Calculated properties

r²SCAN run on a-Si37Se63 (remark: a learned potential made the glass) finished: static dielectric constant = 6.500